Calculated properties

Calculations on a neutral O monovacancy (site 6 of 6) in Gd5V2O12 (space group C2, No. 5) (38-atom cell, μi = μi(pure element)) with HSE06 (remark: doubtful: it includes the strain energy of another functional's geometry) yield a ΔEf of 2.93 eV.